With ωB97X-D3(BJ), we obtain for gaseous HfCp2Me2⁺ (doublet, cation of: bis(cyclopentadienyl)dimethylhafnium) a distance from the Hf centre to the nearest ligand C atom of 2.232 Å, a largest Hf–C separation between centre and ligand of 2.579 Å, an angle C-Hf-C of 89 degrees, a C-Hf-Cp angle (min.) of 102 degrees, a maximum C–Hf–Cp_cent angle of 108 degrees and an angle subtended at Hf by the centres of the cyclopentadienyl rings of 134 degrees. With rev-vdW-DF2//r2SCAN+rVV10, we obtain for the reaction GaMe3 → C3H8Ga* + H* (by C-H scission; GaMe3 = trimethylgallium) on pristine Mo(110) (A = 1.12 nm² per cell) (remark: r2SCAN+rVV10 missed its lab check on barriers; a lower, reacted state exists) an activation energy E_a referenced to the adsorbed state of 0.46 eV. With LDA on r2SCAN+rVV10 geometries, we obtain for a shorted metal-ferroelectric-metal structure of Pca2_1 Hf0.5Zr0.5O2(111) with Ru(0001) as top and bottom electrodes (6 cation planes thick, ordered alloy, hcp Ru strained to fit the film, abrupt single-domain model, polarization counted from cubic fluorite, with 1/2 O removed and 1/2 N added for each outermost cation at its top interface, polarized toward the top interface) (remark: not checked against measurements) an n-type Schottky barrier shift at the top interface with respect to the stoichiometric case of -0.34 eV. With RPBE-D3//r2SCAN+rVV10, we obtain for SiH3(NMe2) adsorbed on α-cristobalite SiO2(101) with 4.9 F per nm² (coverage 0.61 per nm², intact) (remark: not checked against measurements) a ΔE_ads (negative means binding) of -0.35 eV. With LAK ΔSCF on r2SCAN geometries, we obtain for an added O atom (bonded to 5 Ti at 2.08 to 2.20 Å; 2.3 Å into the electrode from the electrode's outer plane) at interstitial O (2.3 Å into the electrode from the electrode's outer plane) in a stack of amorphous HfO2 layer between (001)-oriented TiN electrodes with an additional 5.2 oxygen atoms per square nanometre (remark: atoms' shifts narrowly missed their lab check; one small model of the interface; the stack has a lower, rebuilt form; includes a wider rearrangement of the stack; the shift's zero is unsure by a few tenths of an eV; includes this model's interface dipole) an O 1s BE shift (reference: mean peak position in defect-free amorphous HfO2, 3–5.5 Å from the metal) of 0.89 eV. With harmonic transition-state theory on RPBE//rev-vdW-DF2, we obtain for the reaction WO2Cl2* + Al* → WO2Cl* + AlCl* on W(110) (remark: the barrier may be too low, as DFT didn't follow the whole path) a 300 °C reverse rate constant per site at unit coverages, log10(k/s⁻¹) of 1.9. Calculations on gaseous ReI (name: rhenium monoiodide) with ωB97M-V//ωB97X-D3(BJ) yield a Re(6s) character of the attached electron's orbital at the anion's equilibrium geometry of 74 %, a Re(5d) character of the attached electron's orbital at the anion's equilibrium geometry of 17 %, an I(5p) character of the attached electron's orbital at the anion's equilibrium geometry of 5 %, a fraction of the relaxed anion's excess-electron orbital outside the occupied free-atom shells of 4 % and an rms radius of the added electron's orbital at the anion equilibrium geometry of 2.1 Å. Calculations on an O atom (in C9H24NO3Si, which has no bond to the surface; bonded to C and Si; one of 3 alike) of reacted (3-aminopropyl)triethoxysilane (turned into C9H24NO3Si (with H from the slab, with no bond to the surface)) on H-covered Ru(0001) (θ = 1 ML, fcc sites) (0.63 nm⁻² coverage) with r2SCAN+rVV10 (remark: other products may be lower) yield an O–C bond length of 1.43 Å, an O–Si bond length of 1.63 Å and a vertical position with respect to the top non-H surface atom prior to adsorption of 6.4 Å. With r2SCAN on HSE06 geometries, we obtain for the nitrogen interstitial (N(i)) in monoclinic ZrO2 (charge +2, spin 1/2, about C1 symmetry, nucleus: Zr with 7 O at 2.04 to 2.46 Å, 3.3 Å from the atom with the most spin) a quadrupolar coupling constant of ⁹¹Zr of -40.0 MHz and an integrated spin magnetization in the atom's Voronoi volume of 0.009 electrons. With r2SCAN+rVV10 with HSE06 band edges, we obtain for the arsenic interstitial (As(i)) in α-SnO (remark: a lower state may be missing; this method missed its lab check) a max. stable charge state q of 0.00 e and a lowest stable charge state q of -1 e. With DD-PBE0 on HSE06 geometries, we obtain for interstitial H in HfZrO4 (Pc) (polar orthorhombic phase, Hf and Zr in alternate (001) planes, charge 0, spin 1/2, about C1 symmetry, nucleus: Zr with 7 O at 2.05 to 2.25 Å, 3.53 Å from the atom with the most spin) (remark: this charge is never the stable one) an integrated spin magnetization in the atom's Voronoi volume of 0.018 electrons. Calculations on N_O in low-density a-InGaZnO4 (5.53 g/cm³) (O site, pre-defect bonds 1.81/1.90 Å to Ga and 2.14 Å to In, E_F = E_C, vs. ½N2 and ½O2) with HSE06 (remark: a learned potential made the glass; not checked against measurements, and a related check on crystals missed; one site in one model) yield an energy of formation for charge state +1 of 5.97 eV and an energy of formation for charge state -1 of 4.06 eV.